Simulation summary

ordered Hf$_{0.25}$Ti$_{0.75}$Si in Pmmm (-1% uniaxial strain parallel to [100]) was studied in GGA-PBEsol, where its electronic DOS in a window of about ±0.2 eV centered on the Fermi energy equals 0.571 states/eV per atom, its elastic strain energy equals 0.677 meV atom⁻¹ and its uniaxial stress (+ tensile, − compressive) equals -1.198 GPa.
Within r2SCAN-L, Al$_{4}$N$_{2}$AsSb in Pmm2 (+2% (100) biaxial strain, out-of-plane dimension fixed) is found to have an electronic DOS in a window of about ±0.2 eV centered on the Fermi energy of 0.205 states/eV per atom.
Within WC, Mo$_{2}$WN in P6$_{3}$/mmc is found to have an electronic DOS in a window of about ±0.2 eV centered on the Fermi energy of 0.719 states/eV per atom.
Within GGA-PBEsol, Hf$_{4}$Zr$_{2}$InBi$_{2}$ in Amm2 is found to have an electronic DOS in a window of about ±0.2 eV centered on the Fermi energy of 0.379 states/eV per atom, a G$_{H}$ of 44.62 GPa, an E$_{Hill}$ of 118.3 GPa, a Poisson's ratio (Voigt–Reuss–Hill average) of 0.326, a longitudinal wave velocity of the polycrystalline aggregate of 3.842 km/s and a speed of sound (shear waves, polycrystal) of 1.951 km/s.